crystal & space group & system & theory & remark & result \\
\hline
Sc3NiC4 & Immm & (100) surface, 6.8 Å film & r2SCAN+rVV10 & - & workfunction 3.87 eV \\
(100) MgIn2Ga2 surface & P4/mbm & t_film = 7.2 Å & WC & doubtful: it includes the strain energy of another functional's geometry & surface energy per unit area 0.70 J m-2 \\
PbAl2TiO6 & C2/c & (001) surface, 5.5 Å film & r2SCAN+rVV10 & - & surface energy per unit area 0.94 J m-2 \\
Hf5Ti2C3N4 & R3m & - & revTPSS & doubtful: it includes the strain energy of another functional's geometry & formation enthalpy -1.51 eV per atom \\
(001) Ba3CaMg surface & Cmcm & t_film = 9.3 Å & PBEsol & - & workfunction 2.56 eV \\
(100) SrGaP surface & Pnma & t_film = 10.8 Å & PBEsol & doubtful & workfunction 3.70 eV \\
YCuAl2 & C2/m & - & AM05 & - & density of states within about 0.4 eV of the Fermi energy 0.533 states/eV per atom \\
(11-20) ScCuIn surface & P63/mmc & t_film = 6.7 Å & HSE06 & - & calculated VBM–CBM gap 0.00 eV \\